DFT results

Cs2NaAsBr6 (space group Fm-3m), neutral Cs vacancy, 30-atom cell by DFT (r2SCAN) → calculated largest eigenvalue gap in the neighborhood of the Fermi level 2.702 eV, calculated highest occupied to lowest unoccupied eigenvalue gap 0.000 eV
yttrium vanadate (space group I41/amd, no. 141), W substituting for Y, 1 in every 6 substituted by hybrid DFT (HSE06) → calculated largest eigenvalue gap in the neighborhood of the Fermi level 2.571 eV, calculated highest occupied to lowest unoccupied eigenvalue gap 0.000 eV [observed: undoped YVO4 (I41/amd): optical gap 4.0 eV (absorption edge, approximate)]
K2NaInBr4 (space group P2/m, no. 10) by PBE0-1/3 → calculated largest eigenvalue gap in the neighborhood of the Fermi level 4.841 eV, calculated highest occupied to lowest unoccupied eigenvalue gap 4.841 eV
Mg2CdZn2S5 (space group I-4m2), Sb substituting for S (next to 2 Cd and 2 Mg), 1 in 25 by hybrid DFT (HSE06) → calculated largest eigenvalue gap in the neighborhood of the Fermi level 1.274 eV, calculated highest occupied to lowest unoccupied eigenvalue gap 1.181 eV, total magnetic moment per cell 1 μB, largest local spin magnetic moment μ_spin 0.320 μB
kesterite-type Cu2ZnGeTe4, Na substituting for Cu (site 2 of 2), 1 in every 8 substituted by DFT (r2SCAN) → calculated largest eigenvalue gap in the neighborhood of the Fermi level 0.346 eV, calculated highest occupied to lowest unoccupied eigenvalue gap 0.154 eV
strontium dioxide (space group Cmcm, no. 63), Ba substituting for Sr, Ba doping level: 12.5% by GW (G0W0@HSE06) → calculated largest eigenvalue gap in the neighborhood of the Fermi level 5.567 eV, calculated highest occupied to lowest unoccupied eigenvalue gap 5.567 eV
LaAgSeTe (space group R-3m), Bi substituting for Se, 1 in 8 by hybrid DFT (HSE06) → calculated largest eigenvalue gap in the neighborhood of the Fermi level 0.733 eV, calculated highest occupied to lowest unoccupied eigenvalue gap 0.557 eV, total magnetic moment per cell 1 μB, largest local spin magnetic moment μ_spin 0.319 μB
Li2PbSnS2Se2 (space group C2, no. 5) by HSE12 → calculated largest eigenvalue gap in the neighborhood of the Fermi level 2.811 eV, calculated highest occupied to lowest unoccupied eigenvalue gap 2.811 eV
SrCa2N2 (space group P-3m1), As substituting for N, 1 in 12 by DD-r²SCANH → calculated largest eigenvalue gap in the neighborhood of the Fermi level 3.040 eV, calculated highest occupied to lowest unoccupied eigenvalue gap 3.040 eV
GeSi11 (space group R3, no. 146) by evGW0@r²SCAN → calculated largest eigenvalue gap in the neighborhood of the Fermi level 0.954 eV, calculated highest occupied to lowest unoccupied eigenvalue gap 0.954 eV
RbBS3 (space group P21/c), Cs substituting for Rb, 1 in 8 by hybrid DFT (HSE06) → calculated largest eigenvalue gap in the neighborhood of the Fermi level 3.500 eV, calculated highest occupied to lowest unoccupied eigenvalue gap 3.500 eV
Ga5Al2As5Sb2 (space group P1, no. 1) by hybrid DFT (HSE06) → calculated largest eigenvalue gap in the neighborhood of the Fermi level 1.339 eV, calculated highest occupied to lowest unoccupied eigenvalue gap 1.339 eV